First-principles data

LDA run on BaAl2B2O7 [R32] (remark: doubtful: it includes the strain energy of another functional's geometry) finished: formation energy = -3.1 eV/atom
SevenNet-0 (machine-learned potential) run on SrRhCoP2 [I-4m2] finished: formation energy = -0.9 eV/atom